Simulation summary

r2SCAN gives Ba3Bi2ThO9 (space group P-3m1) a reflectance trough wavelength of 630 nm and a R at the reflectance dip of 8 %.
r2SCAN gives IrCuSn4 (space group I4/mcm) an absorption cross section per unit volume of a small sphere in water from 400 to 700 nm of 9.3 μm²/μm³ and an absorption cross section per unit volume of a small sphere in water from 700 to 1350 nm of 2.9 μm²/μm³.
r2SCAN gives ZrTi2C2 (space group R-3m) a bare conduction-electron plasma energy Ep of 3.21 eV, a lowest bare plasma energy over all polarisations of 2.70 eV, a lowest plasmon energy of 9.14 eV, a solar-weighted absorptance of an optically thick sample of 51 %, a visible light transmittance of a 10 nm film of 30 % and a spectral extent of optical hyperbolicity of 0.00 eV.
r2SCAN gives Li8AmO6 (space group R-3) an effective mass of electrons in the (001) plane of 34 m₀ and an electron m* (∥ c) of 37 m₀.
r2SCAN gives Ag2BiAsS4 (space group Imma) a me* (DOS) of 0.75 m₀, a Nc at room temperature of 1.6e+19 cm⁻³, an energy distance from the lowest conduction band to the next of 0.06 eV, an effective mass of holes of 0.36 m₀, a hole DOS effective mass of 0.64 m₀ and an effective valence band density of states (300 K) of 1.3e+19 cm⁻³.
r2SCAN gives NiInGa2 (space group Cmcm) a density of states at the Fermi level of 0.27 per eV per atom.
r2SCAN gives BaAg2Zn3 (space group P6/mmm) a 11 component of the elastic stiffness tensor in Voigt notation of 77.9 GPa, a 12 component of the elastic stiffness tensor in Voigt notation of 41.2 GPa, a 13 component of the elastic stiffness tensor in Voigt notation of 50.1 GPa, a 33 component of the elastic stiffness tensor in Voigt notation of 94.8 GPa and a 44 component of the elastic stiffness tensor in Voigt notation of 26.9 GPa.
r2SCAN gives Ca3Cu2Zn2P4 (space group P-3m1) a ΔEf of -0.93 eV per atom.